[GGA-PBEsol] Co1 Mn1 (Pmma, No. 51), under an applied pressure of 4 GPa: mean atomic volume = 9.9 A^3/atom